Relaxed structures from a DFT study of these cases:
- MoCl5 adsorbed on a full inhibitor layer of 3-hexyne (bound by hexyne + H* → C6H11*; 2.8 per nm²) on wurtzite CoO(0001) with 5.7 bridging OH per nm² (a model of cobalt's native oxide)
- the reaction MoCl5 → MoCl4* + Cl* at a full inhibitor layer of 3-hexyne (bound by hexyne + H* → C6H11*; 2.8 per nm²) on wurtzite CoO(0001) with 5.7 bridging OH per nm² (a model of cobalt's native oxide)
- the reaction O-[C6H11]* + MoCl5 → O-MoCl4* + [C6H11]Cl* at a full inhibitor layer of 3-hexyne (bound by hexyne + H* → C6H11*; 2.8 per nm²) on wurtzite CoO(0001) with 5.7 bridging OH per nm² (a model of cobalt's native oxide)
- MoCl5 adsorbed on a full inhibitor layer of 3-hexyne (bound by hexyne + H* → C6H11*; 2.8 per nm²), less one molecule per cell, on wurtzite CoO(0001) with 5.7 bridging OH per nm² (a model of cobalt's native oxide)
- the reaction MoCl5 → MoCl4* + Cl* at a full inhibitor layer of 3-hexyne (bound by hexyne + H* → C6H11*; 2.8 per nm²), less one molecule per cell, on wurtzite CoO(0001) with 5.7 bridging OH per nm² (a model of cobalt's native oxide)
- the reaction O-[C6H11]* + MoCl5 → O-MoCl4* + [C6H11]Cl* at a full inhibitor layer of 3-hexyne (bound by hexyne + H* → C6H11*; 2.8 per nm²), less one molecule per cell, on wurtzite CoO(0001) with 5.7 bridging OH per nm² (a model of cobalt's native oxide)

They can include metastable forms and reference structures, such as a clean host or a free molecule. Learned potentials proposed many of the starting structures, and made any amorphous part.

A slab (C24Cl5Co48H56MoO56, net moment 1 μB), relaxed in r2SCAN+rVV10 with the first 40 atoms held:
190
Lattice="12.7368 0 0 -6.3684 11.0304 0 0 0 30" pbc="T T F"
H 1.754 0.906 6
H 8.122 0.905 6.001
H 0.161 3.662 6
H 6.529 3.664 6.001
H -1.429 6.42 6.001
H 4.937 6.42 6
H -3.023 9.176 6.001
H 3.343 9.177 6.001
O 1.616 0.841 6.953
O 7.983 0.842 6.953
O 4.662 0.851 7.036
O 11.029 0.853 7.035
O 0.023 3.599 6.952
O 3.07 3.609 7.035
O 6.391 3.6 6.953
O 9.437 3.61 7.036
O -1.568 6.356 6.953
O 1.477 6.366 7.035
O 4.799 6.357 6.953
O 7.845 6.368 7.035
O -3.161 9.113 6.953
O -0.115 9.124 7.035
O 3.206 9.114 6.953
O 6.253 9.125 7.036
Co -0.131 1.685 7.573
Co 6.237 1.686 7.574
Co -1.722 4.443 7.574
Co 4.645 4.444 7.575
Co -3.314 7.199 7.574
Co 3.053 7.201 7.575
Co -4.906 9.958 7.574
Co 1.461 9.959 7.574
Co 3.227 1.888 7.74
Co 9.595 1.89 7.74
Co 1.635 4.645 7.739
Co 8.002 4.647 7.74
Co 0.044 7.403 7.741
Co 6.411 7.405 7.74
Co -1.549 10.16 7.74
Co 4.818 10.162 7.739
O 6.341 1.808 9.534
O -0.098 1.883 9.513
O -1.667 4.643 9.518
O 4.788 4.566 9.5
O 3.16 7.328 9.535
O -3.217 7.366 9.523
O 1.543 10.039 9.523
O -4.841 10.143 9.492
O 3.239 1.802 9.679
O 9.516 1.866 9.69
O 1.62 4.594 9.693
O 7.938 4.647 9.697
O 0.025 7.328 9.713
O 6.367 7.406 9.694
O -1.549 10.112 9.691
O 4.752 10.163 9.705
Co 1.529 0.971 10.067
Co -0.073 3.729 10.136
Co -3.228 9.232 10.081
Co 7.916 0.847 10.156
Co 6.342 3.638 10.215
Co 4.759 6.396 10.159
Co -1.639 6.459 10.248
Co 3.141 9.165 10.206
Co 3.237 3.661 10.296
Co 9.532 3.721 10.34
Co 4.81 0.904 10.431
Co 11.11 0.979 10.386
Co 1.623 6.432 10.399
Co 7.961 6.497 10.37
Co 0.005 9.169 10.428
Co 6.356 9.256 10.351
O 1.459 0.98 11.965
O -3.367 9.262 11.959
O 7.993 0.637 12.05
O 6.41 3.537 12.147
O -0.09 3.759 12.063
O 4.851 6.189 12.061
O 3.201 9.075 12.139
O 3.296 3.602 12.233
O -1.655 6.438 12.188
O 9.507 3.709 12.306
O 6.363 9.286 12.326
O 4.846 0.883 12.405
O 11.074 1.026 12.381
O 1.683 6.367 12.404
O 7.926 6.528 12.354
O -0.055 9.117 12.391
Co -4.786 10.282 12.745
Co 0.004 1.95 12.772
Co 1.616 4.441 12.792
Co -3.182 7.522 12.812
Co 6.542 1.712 12.856
Co 9.357 1.831 12.885
Co 4.887 4.479 12.947
Co -1.624 4.631 12.872
Co 7.862 4.629 12.858
Co 3.392 7.263 12.853
Co 6.243 7.386 12.857
Co 1.634 9.953 12.941
Co 4.667 10.137 12.882
Co 3.091 1.782 12.959
Co -0.002 7.235 12.975
Co -1.779 10.035 13.019
O 1.47 2.712 13.995
O 2.788 0.089 14.069
O 7.934 1.975 14.23
O 4.823 7.601 14.182
O -2.371 8.606 14.198
H 0.13 4.453 14.63
H 2.583 5.227 14.632
H 7.875 2.793 14.747
H 5.499 3.116 14.749
H -1.707 8.142 14.736
H 4.802 8.386 14.747
H 2.398 8.597 14.676
O 7.512 4.727 14.779
O 4.338 10.348 14.798
H -1.3 2.416 14.948
C -0.933 4.532 14.87
O -0.526 6.842 14.858
H 1.466 2.719 14.958
C 5.211 4.143 15.022
H 7.468 9.072 15.019
C 2.072 9.605 14.986
C -1.255 5.842 15.245
H 4.908 0.556 15.302
C 6.355 4.919 15.327
H -0.002 9.166 15.292
C 2.888 0.133 15.435
H -3.257 6.541 15.424
C 3.184 10.394 15.378
C -1.477 3.309 15.572
H 0.808 0.448 15.691
H 10.17 3.379 15.666
C 2.958 5.281 15.668
H 3.372 6.282 15.791
H 3.502 3.211 15.873
C 3.987 4.191 15.932
C 0.833 9.581 15.862
C 4.079 0.388 15.996
C -2.471 6.148 16.083
H 6.961 6.804 16.053
C -5.159 9.395 16.063
H 0.541 10.607 16.097
C -4.764 10.871 16.146
H 9.789 1.284 16.229
H 2.095 5.186 16.333
C 6.342 5.971 16.392
H -2.864 5.218 16.49
H -4.393 8.766 16.517
C 9.506 0.284 16.564
H 5.335 6.343 16.572
H 6.625 9.216 16.564
H 0.263 3.04 16.844
H -1.958 8.134 16.819
C -0.825 3.101 16.935
H 1.241 7.717 16.892
H 8.505 0.347 16.981
H 4.304 4.281 16.977
H 6.298 1.466 17.132
C 1.017 8.758 17.133
H 1.68 0.142 17.193
C -2.207 7.146 17.207
H 5.153 10.884 17.253
C 4.456 0.352 17.442
H -1.166 2.189 17.425
H 7.937 5.018 17.526
H -1.024 3.945 17.598
C 4.131 10.828 17.628
C 6.922 5.383 17.687
H 1.839 9.139 17.741
H -1.459 10.405 17.656
C 5.454 1.441 17.829
H 4.983 2.423 17.821
H -1.388 6.812 17.844
H -3.1 7.243 17.826
H 0.122 8.759 17.755
H 3.931 9.794 17.916
H 3.574 0.418 18.083
H 6.314 4.559 18.061
H 10.425 0.413 18.525
H 6.943 6.145 18.466
H 5.845 1.279 18.834
Cl 2.272 2.953 18.836
Cl 3.724 6.66 18.894
Cl 0.637 5.727 19.134
Mo 2.711 4.903 19.922
Cl 4.817 4.062 20.509
Cl 2.078 5.118 22.045

A slab (C24Cl5Co48H56MoO56, net moment 1 μB), relaxed in r2SCAN+rVV10 with the first 40 atoms held:
190
Lattice="12.7368 0 0 -6.3684 11.0304 0 0 0 30" pbc="T T F"
H 1.754 0.906 6
H 8.122 0.905 6.001
H 0.161 3.662 6
H 6.529 3.664 6.001
H -1.429 6.42 6.001
H 4.937 6.42 6
H -3.023 9.176 6.001
H 3.343 9.177 6.001
O 1.616 0.841 6.953
O 7.983 0.842 6.953
O 4.662 0.851 7.036
O 11.029 0.853 7.035
O 0.023 3.599 6.952
O 3.07 3.609 7.035
O 6.391 3.6 6.953
O 9.437 3.61 7.036
O -1.568 6.356 6.953
O 1.477 6.366 7.035
O 4.799 6.357 6.953
O 7.845 6.368 7.035
O -3.161 9.113 6.953
O -0.115 9.124 7.035
O 3.206 9.114 6.953
O 6.253 9.125 7.036
Co -0.131 1.685 7.573
Co 6.237 1.686 7.574
Co -1.722 4.443 7.574
Co 4.645 4.444 7.575
Co -3.314 7.199 7.574
Co 3.053 7.201 7.575
Co -4.906 9.958 7.574
Co 1.461 9.959 7.574
Co 3.227 1.888 7.74
Co 9.595 1.89 7.74
Co 1.635 4.645 7.739
Co 8.002 4.647 7.74
Co 0.044 7.403 7.741
Co 6.411 7.405 7.74
Co -1.549 10.16 7.74
Co 4.818 10.162 7.739
O 6.336 1.806 9.533
O -0.1 1.882 9.513
O -1.661 4.647 9.519
O 4.794 4.57 9.497
O 3.159 7.327 9.535
O -3.213 7.361 9.526
O 1.543 10.036 9.523
O -4.84 10.136 9.493
O 3.241 1.8 9.679
O 9.523 1.868 9.691
O 1.622 4.593 9.693
O 7.946 4.647 9.698
O 0.025 7.328 9.716
O 6.37 7.406 9.694
O -1.55 10.112 9.692
O 4.751 10.162 9.706
Co 7.918 0.85 10.142
Co 1.529 0.969 10.051
Co -0.071 3.728 10.136
Co -3.225 9.227 10.085
Co 6.347 3.638 10.207
Co 4.76 6.399 10.16
Co 3.14 9.163 10.209
Co 3.243 3.662 10.288
Co 9.541 3.723 10.341
Co -1.638 6.459 10.261
Co 4.81 0.901 10.436
Co 11.111 0.975 10.391
Co 1.623 6.431 10.4
Co 7.962 6.497 10.373
Co 0.003 9.169 10.428
Co 6.353 9.254 10.353
O 7.994 0.646 12.038
O 1.453 0.973 11.951
O -3.366 9.258 11.963
O 6.418 3.54 12.137
O -0.084 3.754 12.065
O 4.845 6.193 12.061
O 3.193 9.071 12.143
O 3.307 3.599 12.224
O -1.653 6.44 12.205
O 9.53 3.718 12.31
O 6.347 9.283 12.329
O 4.842 0.875 12.414
O 11.075 1.018 12.389
O 1.677 6.362 12.407
O 7.919 6.532 12.358
O -0.068 9.121 12.391
Co -4.8 10.275 12.723
Co 6.539 1.714 12.847
Co 0.005 1.945 12.768
Co 1.629 4.432 12.783
Co 7.874 4.627 12.848
Co -3.188 7.519 12.823
Co 3.087 1.767 12.931
Co 9.36 1.838 12.872
Co 4.897 4.481 12.937
Co -1.602 4.633 12.895
Co 3.383 7.26 12.859
Co 6.233 7.386 12.869
Co 1.626 9.962 12.92
Co 4.652 10.133 12.906
Co 0.001 7.243 12.982
Co -1.788 10.031 13.048
O 1.485 2.7 13.978
O 2.778 0.043 14.058
O 7.935 1.99 14.21
O 4.808 7.6 14.188
O -2.385 8.598 14.219
H 0.211 4.534 14.622
H 7.883 2.808 14.729
H 5.525 3.121 14.716
H 2.6 5.267 14.656
H -1.713 8.134 14.747
H 2.294 8.635 14.739
O 7.545 4.718 14.775
H 4.771 8.386 14.753
O 4.303 10.312 14.826
H 1.506 2.683 14.941
C -0.85 4.573 14.886
O -0.512 6.891 14.884
H -1.159 2.447 14.965
C 5.24 4.144 15.008
H 7.538 8.967 15.031
C 2.006 9.671 14.982
H -0.097 9.334 15.19
C 6.389 4.909 15.325
C -1.205 5.87 15.277
C 2.7 0.218 15.411
H 0.579 0.366 15.423
C 3.13 10.446 15.36
H 4.672 0.855 15.521
H -3.244 6.442 15.463
C -1.326 3.331 15.603
H 10.328 3.375 15.75
C 2.998 5.293 15.685
H 3.508 3.215 15.797
H 3.426 6.286 15.822
C 0.715 9.777 15.772
C 4.012 4.18 15.913
H 0.452 10.833 15.882
C -5.265 9.4 16.037
C -4.998 10.905 16.009
C 3.761 0.67 16.095
H 9.828 1.371 16.071
C -2.424 6.135 16.126
H 7.036 6.764 16.084
H 2.148 5.192 16.365
C 6.38 5.95 16.398
H 6.474 9.19 16.427
C 9.443 0.431 16.465
H 5.382 6.352 16.55
H -2.752 5.199 16.578
H -4.526 8.888 16.655
H 8.421 0.604 16.796
H 0.474 3.107 16.813
H -2.071 8.186 16.779
C -0.614 3.119 16.938
H 1.311 0.277 17.023
H 4.309 4.218 16.966
H 0.975 8.022 17.011
C 0.772 9.089 17.132
C -2.222 7.194 17.206
H 4.988 10.898 17.327
H -0.905 2.182 17.412
H 5.601 2.188 17.426
C 3.82 0.96 17.569
H -0.834 3.937 17.627
H 7.887 4.901 17.571
C 3.949 11.006 17.641
C 6.899 5.343 17.71
H -0.169 9.186 17.675
H 3.129 1.772 17.83
H -1.365 6.962 17.837
H -3.107 7.235 17.842
H 1.557 9.505 17.763
H 5.919 0.52 17.917
C 5.222 1.353 18.024
H 3.616 10.05 18.046
H 3.485 0.089 18.145
H 6.222 4.575 18.089
H 10.271 0.709 18.447
H 6.969 6.118 18.473
Cl 4.017 7.346 18.598
H 5.223 1.664 19.068
Cl 0.524 5.767 19.4
Cl 3.394 4.27 19.466
Mo 2.58 6.412 20.089
Cl 1.752 8.545 20.572
Cl 3.22 6.084 22.199

A slab (C24Co48H56O56), relaxed in r2SCAN+rVV10 with the first 40 atoms held:
184
Lattice="12.7368 0 0 -6.3684 11.0304 0 0 0 27.5" pbc="T T F"
H 1.754 0.906 6
H 8.122 0.905 6.001
H 0.161 3.662 6
H 6.529 3.664 6.001
H -1.429 6.42 6.001
H 4.937 6.42 6
H -3.023 9.176 6.001
H 3.343 9.177 6.001
O 1.616 0.841 6.953
O 7.983 0.842 6.953
O 4.662 0.851 7.036
O 11.029 0.853 7.035
O 0.023 3.599 6.952
O 3.07 3.609 7.035
O 6.391 3.6 6.953
O 9.437 3.61 7.036
O -1.568 6.356 6.953
O 1.477 6.366 7.035
O 4.799 6.357 6.953
O 7.845 6.368 7.035
O -3.161 9.113 6.953
O -0.115 9.124 7.035
O 3.206 9.114 6.953
O 6.253 9.125 7.036
Co -0.131 1.685 7.573
Co 6.237 1.686 7.574
Co -1.722 4.443 7.574
Co 4.645 4.444 7.574
Co -3.314 7.199 7.574
Co 3.053 7.201 7.574
Co -4.906 9.958 7.574
Co 1.461 9.959 7.574
Co 3.227 1.888 7.74
Co 9.595 1.89 7.74
Co 1.635 4.645 7.739
Co 8.002 4.647 7.74
Co 0.044 7.403 7.741
Co 6.411 7.405 7.739
Co -1.549 10.16 7.74
Co 4.818 10.162 7.739
O 6.335 1.818 9.536
O -0.099 1.886 9.514
O -1.671 4.645 9.521
O 4.795 4.572 9.499
O 3.161 7.333 9.537
O -3.214 7.358 9.523
O 1.542 10.041 9.525
O -4.85 10.148 9.491
O 3.241 1.799 9.679
O 9.517 1.872 9.693
O 1.619 4.594 9.694
O 7.938 4.648 9.703
O 0.022 7.327 9.718
O 6.37 7.406 9.695
O -1.541 10.116 9.69
O 4.745 10.167 9.707
Co 1.53 0.971 10.07
Co -0.078 3.731 10.133
Co -3.229 9.232 10.075
Co 7.91 0.854 10.151
Co 6.344 3.642 10.226
Co 4.761 6.402 10.151
Co 3.136 9.17 10.211
Co 3.242 3.659 10.276
Co 9.53 3.725 10.344
Co -1.644 6.458 10.256
Co 6.354 9.258 10.344
Co 4.811 0.904 10.432
Co 11.108 0.985 10.385
Co 1.623 6.434 10.389
Co 7.965 6.5 10.374
Co 0.004 9.171 10.423
O 1.478 0.999 11.972
O -3.346 9.277 11.964
O 7.998 0.654 12.06
O -0.095 3.773 12.068
O 4.854 6.195 12.059
O 3.304 3.614 12.217
O 6.41 3.556 12.166
O -1.655 6.44 12.206
O 3.186 9.082 12.152
O 9.507 3.732 12.32
O 6.327 9.288 12.32
O 4.845 0.898 12.414
O 11.075 1.049 12.388
O 1.691 6.373 12.404
O 7.928 6.549 12.367
O -0.057 9.125 12.394
Co 1.624 4.445 12.743
Co -4.802 10.271 12.725
Co 0.018 1.956 12.754
Co 3.403 7.266 12.841
Co -3.178 7.547 12.815
Co 6.545 1.721 12.86
Co 9.355 1.852 12.884
Co 4.883 4.491 12.941
Co -1.621 4.636 12.895
Co 7.864 4.655 12.864
Co 6.236 7.397 12.856
Co 1.624 9.971 12.933
Co 4.656 10.165 12.861
Co 3.098 1.796 12.952
Co 0.005 7.245 12.95
Co -1.781 10.051 13.02
O 1.486 2.742 13.99
O 2.772 0.101 14.082
O 4.816 7.588 14.205
O -2.36 8.622 14.225
O 7.937 1.993 14.254
H 0.169 4.454 14.629
H 7.872 2.832 14.735
H 5.464 3.135 14.741
H 2.569 5.283 14.664
H -1.674 8.141 14.717
H 4.784 8.416 14.707
H 2.353 8.608 14.672
O 7.491 4.75 14.807
O 4.331 10.323 14.801
C -0.883 4.532 14.904
O -0.501 6.848 14.856
H 1.486 2.729 14.952
C 5.189 4.156 15.042
H -5.186 8.985 15.038
C 2.056 9.615 15.008
H -1.193 2.414 15.055
C -1.227 5.842 15.238
C 6.332 4.926 15.349
H -0.019 9.192 15.325
C 2.824 0.135 15.437
H 4.847 0.582 15.421
H -3.209 6.619 15.42
C 3.173 10.398 15.37
H 0.724 0.374 15.568
C -1.399 3.321 15.643
H 10.247 3.362 15.734
C 2.951 5.32 15.693
H 3.385 6.312 15.819
H 3.46 3.236 15.852
C 3.96 4.206 15.945
C 0.817 9.618 15.882
C 3.982 0.401 16.063
C -2.455 6.149 16.063
H 6.927 6.81 16.097
C -5.186 9.362 16.067
H 0.527 10.65 16.097
C -4.854 10.854 16.099
H 9.781 1.317 16.154
H -2.896 5.218 16.413
H 2.085 5.231 16.356
C 6.314 5.971 16.43
C 9.502 0.331 16.527
H 6.563 9.171 16.491
H 5.307 6.342 16.608
H -4.439 8.789 16.621
H 8.502 0.412 16.946
H 0.336 3.118 16.936
H 1.2 7.777 16.946
H -1.866 8.069 16.886
C -0.754 3.175 17.022
H 4.269 4.266 16.995
H 1.516 0.177 17.133
C -2.156 7.078 17.236
C 0.997 8.826 17.176
H 5.151 10.955 17.215
H 6.077 1.529 17.384
C 4.27 0.332 17.529
H -1.094 2.279 17.542
H 7.919 5.016 17.54
H -0.982 4.044 17.645
C 4.132 10.911 17.599
C 6.904 5.376 17.714
H -1.611 10.402 17.748
H 0.103 8.862 17.801
H 1.832 9.213 17.763
H -1.348 6.688 17.859
H -3.044 7.188 17.861
H 3.939 9.883 17.916
C 5.189 1.451 18.018
H 4.681 2.415 17.986
H 3.344 0.33 18.11
H 6.309 4.534 18.074
H 10.431 0.52 18.481
H 6.938 6.129 18.503
H 5.521 1.275 19.043

A slab (C24Cl5Co48H56MoO56, net moment 1 μB), relaxed in r2SCAN+rVV10 with the first 40 atoms held:
190
Lattice="12.7368 0 0 -6.3684 11.0304 0 0 0 30" pbc="T T F"
H 1.754 0.906 6
H 8.122 0.905 6.001
H 0.161 3.662 6
H 6.529 3.664 6.001
H -1.429 6.42 6.001
H 4.937 6.42 6
H -3.023 9.176 6.001
H 3.343 9.177 6.001
O 1.616 0.841 6.953
O 7.983 0.842 6.953
O 4.662 0.851 7.036
O 11.029 0.853 7.035
O 0.023 3.599 6.952
O 3.07 3.609 7.035
O 6.391 3.6 6.953
O 9.437 3.61 7.036
O -1.568 6.356 6.953
O 1.477 6.366 7.035
O 4.799 6.357 6.953
O 7.845 6.368 7.035
O -3.161 9.113 6.953
O -0.115 9.124 7.035
O 3.206 9.114 6.953
O 6.253 9.125 7.036
Co -0.131 1.685 7.573
Co 6.237 1.686 7.574
Co -1.722 4.443 7.574
Co 4.645 4.444 7.575
Co -3.314 7.199 7.574
Co 3.053 7.201 7.575
Co -4.906 9.958 7.574
Co 1.461 9.959 7.574
Co 3.227 1.888 7.74
Co 9.595 1.89 7.74
Co 1.635 4.645 7.739
Co 8.002 4.647 7.74
Co 0.044 7.403 7.741
Co 6.411 7.405 7.74
Co -1.549 10.16 7.74
Co 4.818 10.162 7.739
O 6.318 1.809 9.543
O -0.062 1.867 9.522
O -1.664 4.648 9.534
O 4.76 4.564 9.536
O 3.163 7.331 9.52
O -3.232 7.378 9.524
O 1.599 10.037 9.516
O -4.861 10.121 9.5
O 3.2 1.773 9.683
O 9.532 1.877 9.689
O 1.603 4.553 9.669
O 7.93 4.611 9.694
O -0.07 7.336 9.68
O 6.35 7.379 9.683
O -1.56 10.121 9.692
O 4.733 10.145 9.706
Co 7.922 0.856 10.122
Co -3.253 9.237 10.118
Co 1.519 0.913 10.168
Co 6.339 3.631 10.224
Co -0.082 3.711 10.168
Co 1.568 6.43 10.242
Co 4.739 6.413 10.187
Co 3.188 3.623 10.304
Co -1.697 6.459 10.288
Co 7.948 6.475 10.336
Co 3.157 9.133 10.274
Co 0.028 9.18 10.349
Co 4.778 0.911 10.428
Co 11.128 0.968 10.361
Co 9.538 3.726 10.359
Co 6.341 9.223 10.361
O 8.006 0.663 12.024
O -3.29 9.32 12.006
O 1.496 0.875 12.059
O -0.064 3.78 12.098
O 4.849 6.339 12.123
O 6.437 3.569 12.199
O 1.547 6.403 12.164
O -1.728 6.503 12.23
O 3.277 8.964 12.218
O 3.242 3.546 12.253
O 9.522 3.756 12.332
O 7.97 6.484 12.283
O 0.081 9.173 12.299
O 6.342 9.256 12.295
O 4.835 0.923 12.423
O 11.116 1.035 12.356
Co 4.844 4.501 12.602
Co 9.413 1.845 12.812
Co 0.059 1.951 12.75
Co -1.631 10.054 12.835
Co 4.716 10.15 12.817
Co 6.56 1.72 12.855
Co 1.604 4.547 12.893
Co -1.59 4.673 12.893
Co 7.897 4.674 12.937
Co -0.023 7.304 12.899
Co -3.225 7.596 12.94
Co 1.762 9.987 12.907
Co 3.24 7.141 12.956
Co 6.3 7.356 13.035
Co -4.774 10.184 12.991
Co 3.072 1.741 13.111
O 1.445 2.724 14.001
O -2.077 8.778 14.128
O 8.011 2.006 14.167
O 2.648 0.202 14.34
H 5.175 5.076 14.419
O 4.869 7.46 14.598
Cl 7.86 8.23 14.59
H 8.058 2.816 14.689
H 0.177 4.546 14.684
H -1.417 8.304 14.67
H 3.637 3.405 14.755
Cl 2.499 5.852 14.802
O -0.478 6.94 14.814
H 4.931 8.412 14.833
H 2.284 8.743 14.782
O 4.488 10.145 14.764
C -0.887 4.638 14.897
H 1.419 2.7 14.963
O 7.583 4.648 14.961
C 2.143 9.814 14.993
H 0.014 10.071 15.035
C -1.222 5.961 15.21
H -3.233 6.603 15.246
H -1.025 2.553 15.265
C 3.354 10.46 15.316
C 5.243 4.621 15.434
H 10.225 3.392 15.577
H -5.701 10.451 15.607
C 2.703 0.03 15.685
H 4.837 2.51 15.659
C 4.262 3.443 15.651
C -1.427 3.479 15.695
C 6.624 4.292 15.706
C 0.862 10.131 15.733
H 4.78 0.249 15.821
C -2.483 6.263 15.967
H 7.254 0.144 16.061
H 9.076 1.301 16.101
H 10.804 0.977 16.188
C 9.82 0.538 16.33
C 3.858 0.094 16.376
H 7 2.372 16.407
H -2.889 5.342 16.373
C -4.98 10.769 16.361
H 0.524 1.717 16.48
Mo 4.56 6.523 16.481
H 0.512 8.164 16.542
H -2.165 8.303 16.613
H 2.543 4.179 16.781
H 2.856 2.439 16.894
C 3.323 3.422 16.854
C 6.91 3.372 16.86
C 0.573 9.191 16.896
C -2.372 7.328 17.048
H -4.844 9.912 17.022
C 0.758 0.883 17.14
H 9.061 3.559 17.102
C -1.051 3.574 17.176
Cl 5.82 8.287 17.228
H 0.028 3.694 17.292
H -0.37 9.44 17.376
H 6.039 3.336 17.504
H -0.181 0.544 17.583
H -1.519 4.442 17.642
H -3.324 7.401 17.577
H 1.362 9.229 17.643
H -1.356 2.689 17.736
C 8.15 3.682 17.68
C 9.673 0.089 17.79
H 3.841 3.592 17.794
Cl 2.699 6.837 17.776
H -1.588 7.092 17.771
H 1.385 1.265 17.946
C -2.404 10.94 17.861
H 6.024 0.596 18.024
H 3.845 10.191 17.983
H 8.107 4.699 18.07
H -2.219 9.88 18.081
H 2.262 10.973 18.067
H 3.013 0.128 18.347
H 10.08 0.86 18.447
C 5.063 0.736 18.525
H 4.827 1.799 18.506
H 8.201 2.997 18.528
Cl 5.377 5.498 18.493
H 5.189 0.444 19.569

A slab (C24Cl5Co48H56MoO56, net moment 1 μB), relaxed in r2SCAN+rVV10 with the first 40 atoms held:
190
Lattice="12.7368 0 0 -6.3684 11.0304 0 0 0 30" pbc="T T F"
H 1.754 0.906 6
H 8.122 0.905 6.001
H 0.161 3.662 6
H 6.529 3.664 6.001
H -1.429 6.42 6.001
H 4.937 6.42 6
H -3.023 9.176 6.001
H 3.343 9.177 6.001
O 1.616 0.841 6.953
O 7.983 0.842 6.953
O 4.662 0.851 7.036
O 11.029 0.853 7.035
O 0.023 3.599 6.952
O 3.07 3.609 7.035
O 6.391 3.6 6.953
O 9.437 3.61 7.036
O -1.568 6.356 6.953
O 1.477 6.366 7.035
O 4.799 6.357 6.953
O 7.845 6.368 7.035
O -3.161 9.113 6.953
O -0.115 9.124 7.035
O 3.206 9.114 6.953
O 6.253 9.125 7.036
Co -0.131 1.685 7.573
Co 6.237 1.686 7.574
Co -1.722 4.443 7.574
Co 4.645 4.444 7.575
Co -3.314 7.199 7.574
Co 3.053 7.201 7.575
Co -4.906 9.958 7.574
Co 1.461 9.959 7.574
Co 3.227 1.888 7.74
Co 9.595 1.89 7.74
Co 1.635 4.645 7.739
Co 8.002 4.647 7.74
Co 0.044 7.403 7.741
Co 6.411 7.405 7.74
Co -1.549 10.16 7.74
Co 4.818 10.162 7.739
O -0.046 1.835 9.521
O 6.348 1.827 9.525
O 4.777 4.585 9.534
O -1.666 4.651 9.525
O 3.113 7.294 9.539
O -3.234 7.382 9.532
O 1.579 10.033 9.515
O -4.825 10.08 9.505
O 3.188 1.797 9.682
O 9.555 1.876 9.686
O 1.571 4.591 9.671
O 7.957 4.607 9.687
O -0.061 7.361 9.692
O 6.337 7.363 9.681
O -1.591 10.126 9.686
O 4.731 10.121 9.704
Co 7.942 0.855 10.108
Co -0.094 3.694 10.143
Co -3.236 9.216 10.145
Co 1.535 0.888 10.159
Co 6.361 3.644 10.218
Co 4.716 6.427 10.212
Co 3.176 3.666 10.257
Co -1.673 6.456 10.306
Co 7.942 6.461 10.33
Co 3.135 9.112 10.252
Co 6.337 9.204 10.35
Co 4.8 0.933 10.377
Co 11.134 0.948 10.358
Co 9.557 3.721 10.378
Co 1.52 6.437 10.361
Co 0.002 9.2 10.389
O 8.038 0.675 12.003
O -3.233 9.238 11.987
O 1.53 0.783 12.066
O -0.087 3.669 12.062
O 3.216 3.642 12.204
O 6.457 3.571 12.184
O -1.704 6.412 12.235
O 4.802 6.39 12.166
O 3.251 8.919 12.192
O 4.863 0.988 12.339
O 11.12 0.97 12.349
O 9.545 3.721 12.346
O 1.409 6.373 12.306
O 7.906 6.427 12.276
O 6.38 9.211 12.287
O 0.074 9.261 12.312
Co 4.864 4.527 12.547
Co 0.064 1.867 12.733
Co 6.589 1.723 12.838
Co 9.431 1.821 12.827
Co 4.71 10.081 12.791
Co 1.528 4.496 12.891
Co -1.551 4.622 12.924
Co 3.135 7.103 12.904
Co -3.254 7.459 12.919
Co 1.772 9.999 12.902
Co -4.714 10.09 12.92
Co 3.097 1.764 12.975
Co 7.926 4.625 12.99
Co -1.653 10.192 12.987
Co 6.333 7.34 13.069
Co -0.153 7.423 13.107
O -1.8 8.503 13.903
O 1.493 2.669 13.951
O 3.05 0.005 14.158
O 8.01 1.953 14.18
H 5.358 5.049 14.323
H 3.734 3.449 14.474
Cl -4.691 8.282 14.607
H 8.052 2.739 14.739
H 0.29 4.533 14.691
H 2.4 8.712 14.733
O 4.53 10.115 14.72
O 5.239 7.48 14.777
H 1.462 2.672 14.913
C -0.79 4.556 14.887
H -1.716 8.423 14.86
H -0.997 2.424 15.036
O 7.732 4.575 15.008
Cl 2.696 6.133 15.034
H 5.095 8.439 14.958
C 2.204 9.766 14.968
O -0.375 6.845 15.054
H 0.086 9.7 15.096
H -5.587 10.975 15.061
H 4.93 2.392 15.213
C 5.366 4.509 15.293
C 3.407 10.412 15.314
C 4.369 3.33 15.357
C -1.09 5.85 15.387
C -3.517 11.015 15.52
C -1.243 3.318 15.627
H -3.147 6.292 15.615
H 9.524 1.395 15.75
H 10.403 3.316 15.699
C 6.705 4.243 15.688
C 0.927 9.949 15.757
C 1.407 0.153 15.939
H -1.496 10.771 15.91
H 0.797 11.007 16.005
H 1.209 1.207 16.173
C 9.92 0.526 16.283
C -2.291 6.08 16.269
H 10.997 0.672 16.362
H 2.903 2.186 16.374
C -2.479 10.884 16.36
C 3.416 3.132 16.521
Mo 4.874 6.485 16.482
H 2.693 3.942 16.584
H 6.759 2.395 16.661
H 1 8.016 16.717
H -2.555 5.153 16.772
H -2.026 8.176 16.791
C -0.614 3.19 17.016
H 0.476 3.255 16.956
C 6.885 3.449 16.958
C 0.826 9.056 16.992
H 6.244 10.042 16.953
H 9.043 3.271 17.114
C -5.455 10.33 17.109
H -4.878 9.412 17.201
C -2.144 7.207 17.277
Cl 6.948 6.744 17.392
Cl 4.189 8.535 17.438
H -0.168 9.119 17.434
H -0.868 2.248 17.507
H 3.917 3.071 17.482
H 6.045 3.674 17.616
C 9.319 0.497 17.687
H 8.236 0.612 17.692
C 8.196 3.617 17.703
H -0.935 4.007 17.667
H 1.56 9.325 17.747
H -1.28 7.053 17.926
H -3.041 7.267 17.896
C -2.528 10.943 17.861
H 8.358 4.658 17.971
H -5.401 10.86 18.059
H 5.99 0.037 18.192
H 2.959 0.466 18.188
H 9.736 1.332 18.249
H 5.173 1.598 18.195
H 3.207 10.616 18.218
Cl 3.862 5.523 18.327
H -2.643 9.934 18.275
C 5.077 0.553 18.488
H 8.166 3.027 18.618
H 5.016 0.518 19.577
